Calculated properties

RbUI₆ (C2/m, monoclinic) was studied in r2SCAN+rVV10, where its electron density-of-states effective mass equals 7.9 mₑ, its effective DOS Nc (T = 300 K) equals 5.6e+20 cm⁻³, its E(next same-spin CB) − E(lowest CB) equals 0.00 eV, its hole effective mass mp* equals 1.0 mₑ, its valence-band density-of-states effective mass equals 1.2 mₑ and its effective DOS Nv (T = 300 K) equals 3.2e+19 cm⁻³.